Calculated properties

4H-SnS2 (space group P63mc), interstitial S, in the growth that favours it most; r2SCAN+rVV10 with HSE06 band edges (remark: further charges may be stable); E$_{f}$(q = +4, E$_{F}$ = E$_{VBM}$): -2.37 eV; E$_{f}$(q = +3, E$_{F}$ = E$_{VBM}$): -1.76 eV; E$_{f}$(q = +2, E$_{F}$ = E$_{VBM}$): -0.95 eV; E$_{f}$(q = +1, E$_{F}$ = E$_{VBM}$): 0.31 eV; E$_{f}$(q = 0, E$_{F}$ = E$_{VBM}$): 1.30 eV
zirconium(III) iodide (space group P6$_{3}$/mcm); r2SCAN+rVV10; Zr–I nearest-neighbor distance: 2.91 angstrom
L12 Ni$_{3}$Ge, dilute limit of Ba doping; DFT-r2SCAN (remark: it replaces Ge; with a chemical potential of -0.98 eV for the replaced atom); solution energy relative to the elemental solute: 4.14 eV
Bi$_{3}$InSn$_{2}$Se$_{8}$ (space group C2/m), (010) face, outermost layer Bi$_{3}$InSn$_{2}$Se$_{8}$, subsurface Bi$_{3}$InSn$_{2}$Se$_{8}$; r2SCAN+rVV10; outward displacement of the outermost In atoms relative to the slab centre: -0.51 angstrom; outward displacement of the outermost Sn atoms relative to the slab centre: -0.23 angstrom
bixbyite indium sesquioxide, migration of the indium vacancy, -3 charge state; RPA+ on HSE06's orbitals (remark: not checked against measurements); migration barrier for a second-nearest-neighbor hop of 3.37 Å: 2.13 eV
ordered AgTe$_{0.5}$S$_{1.5}$ (space group Cc), (010) face, outermost layer S, subsurface Ag; DFT-r2SCAN; scalar surface stress ½ Tr f (positive if tensile): -0.2 N/m
gallium mononitride, magnesium–manganese defect pair (Mg$_{Ga}$–Mn$_{Ga}$); DFT-HSE06; complex binding energy (energy cost of separating the pair) for p-type limit, E$_{F}$ = E$_{v}$: 0.92 eV; complex binding energy (energy cost of separating the pair) for E$_{F}$ = E$_{v}$ + E$_{g}$/2: 0.18 eV; complex binding energy (energy cost of separating the pair) for n-type limit, E$_{F}$ = E$_{c}$: -0.49 eV; complex binding energy (energy cost of separating the pair) for neutral pair from neutral constituents: 1.37 eV
monoclinic hafnium dioxide, indium–magnesium defect pair (In$_{Hf}$–Mg$_{Hf}$); DFT-HSE06 (remark: the host may rearrange around In_Hf–Mg_Hf(+2); the host may rearrange around In_Hf(+1); the host may rearrange around Mg_Hf(+2)); complex binding energy (energy cost of separating the pair) for Fermi level at the host's own trapped hole's level: 0.64 eV
BaAg$_{2}$GeS$_{4}$ (space group I$\bar{4}$2m), (001) face, outermost layer a half layer of Ag, subsurface 2 S, from the bulk band edges; DFT-r2SCAN; ionization potential (IP): 4.99 eV
MgMnV(PO$_{4}$)$_{2}$F$_{2}$ (space group P$\bar{1}$), (01$\bar{1}$) face, outermost layer F, subsurface O, Mg and F; DFT-r2SCAN; vacuum work function: 5.98 eV
chalcopyrite BeGeP$_{2}$, (001) face, outermost layer a half layer of P, subsurface BeGe; DFT-r2SCAN; unoccupied surface-state depth (E$_{c}$ − E$_{ss}$): 0.44 eV; scalar surface stress ½ Tr f (positive if tensile): 1.0 N/m
Ca$_{2}$ZnSi$_{3}$ (space group Fmmm), (001) face, outermost layer a half layer of Ca, subsurface ZnSi; DFT-r2SCAN; vacuum work function: 3.01 eV
Ag2MgSiTe4 (space group I-42m), Mg_Si; r2SCAN+rVV10 with HSE06 band edges; (0/-1) charge transition level above the VBM: 0.18 eV; (0/-1) charge transition level below the CBM: 1.24 eV; (-1/-2) charge transition level above the VBM: 0.51 eV; (-1/-2) charge transition level below the CBM: 0.91 eV
ordered AlSb$_{0.25}$As$_{0.75}$ (space group P$\bar{4}$3m), arsenic self-interstitial; DFT-HSE06 (remark: further charges may be stable); (+1/-1) charge transition level above the VBM: 1.00 eV; (+1/-1) charge transition level below the CBM: 0.36 eV
MgZn2S3 (space group Imm2), S on Zn's site; DFT-HSE06; (+2/+1) charge transition level above the VBM: 0.41 eV; (+2/+1) charge transition level below the CBM: 3.28 eV; (+1/0) charge transition level above the VBM: 0.70 eV; (+1/0) charge transition level below the CBM: 2.99 eV; (0/-1) charge transition level above the VBM: 2.00 eV; (0/-1) charge transition level below the CBM: 1.69 eV
Ta10Ga6C (space group P-31m), (10-11) surface, ending in half a plane of Ta2C over TaGa; DFT-r2SCAN; scalar surface stress ½ Tr f (positive if tensile): 2.1 N/m
YCu$_{2}$ (space group Imma), (101) face, outermost layer 2 Cu, subsurface Y; DFT-r2SCAN; vacuum work function: 4.21 eV
Sr$_{2}$Rh$_{4}$PtB$_{4}$ (space group Fmmm), (010) face, outermost layer a half layer of Sr$_{2}$Pt, subsurface 2 B; DFT-r2SCAN; vacuum work function: 2.65 eV
CaSc$_{2}$S$_{4}$ (space group Pnma), lithium incorporated on the calcium sublattice, in the growth environment that most promotes this defect; r2SCAN with HSE06 band edges (remark: further charges may be stable); E$_{f}$(q = +1, E$_{F}$ = E$_{VBM}$): 2.01 eV; E$_{f}$(q = 0, E$_{F}$ = E$_{VBM}$): 1.46 eV; E$_{f}$(q = -1, E$_{F}$ = E$_{VBM}$): 1.50 eV
BiMnVO5 (space group P-1), (113) surface, ending in Bi0.5O (out of BiMnVO5) over half a plane of BiMnVO5, Bi0.5MnVO4 (out of BiMnVO5) and BiMnVO5; r2SCAN+U; scalar surface stress ½ Tr f (positive if tensile): 0.6 N/m
α-aluminium oxide (space group R$\bar{3}$c), lanthanum–zirconium defect pair (La$_{Al}$–Zr$_{Al}$); DFT-r2SCAN; (+3/+2) charge transition level above the VBM: -0.49 eV; (+2/+1) charge transition level above the VBM: -0.06 eV; (+1/0) charge transition level above the VBM: 5.31 eV; (0/-1) charge transition level above the VBM: 6.18 eV
strontium gallate (space group P2$_{1}$), oxygen vacancy, Wyck. 2a, frac. coords. 0.43 0.17 0.26; DD-RSH-CAM (remark: further charges may be stable); (+2/0) charge transition level above the VBM: 3.84 eV; (+2/0) charge transition level below the CBM: 2.95 eV
elemental silicon, boron–boron defect pair (B$_{Si}$–B$_{Si}$); DFT-HSE06 (remark: shallow levels aren't counted); maximum stable defect charge q: 0 e; lowest stable charge state q$_{min}$: -2 e
Fe$_{2}$ScF$_{9}$ (space group P$\bar{3}$m1), (0001) face, outermost layer a half layer of F, subsurface Fe; r2SCAN+U; energy of filled surface states above the top of the valence band: 1.96 eV; scalar surface stress ½ Tr f (positive if tensile): -0.1 N/m